The band of the Hf-C stretch of CH3 bonded to Hf (mixed with the Hf-O stretch of O bonded to C and Hf; one mode per cell) at the reacting site after the step O-H* + Hf(MeCp)2Me(OMe) → O-Hf(MeCp)Me(OMe)* + MeCpH on α-cristobalite SiO2(101) with 4.9 single silanols per nm² (1.6 nm² cell) was studied in rev-vdW-DF2 (remark: the product may have lower forms), where its average length of the stretching bonds equals 2.222 Å.